Simulation summary

bare monoclinic HfO2(-111), ordered monolayer of the sulfonic acid C4H10O3S (R-SO3H → RSO3* + H*, R = butyl, H* on a surface anion), 2.29 molecules per nm², 1 per cell by BEEF-vdW on rev-vdW-DF2 geometries (remark: this kind of calculation missed its lab check; such changes were mostly too negative) → change in work function on coating (the step in the vacuum level, with no band bending) -1.25 eV